We ran LAK on r²SCAN geometries on an O atom (bonded to 1 In, 1 Ga and 1 Zn at 1.83 to 2.14 Å) in low-density a-InGaZnO4 model with ρ = 5.24 g·cm⁻³ (non-defective cell, melt-quench realization 3) (remark: such values missed their lab check; a learned potential made the glass) and found that its C_Q(¹⁷O) is 4.29 MHz.